DFT results

Formula & Symmetry & Method & Average atomic basin volume of lithium from Bader analysis [Å^3] & Average atomic basin volume of manganese from Bader analysis [Å^3] & Average atomic basin volume of oxygen from Bader analysis [Å^3] \\
\hline
Li3 Mn2 O5 & P-1 & r²SCAN+U & 2.9 & 7.1 & 12.7 \\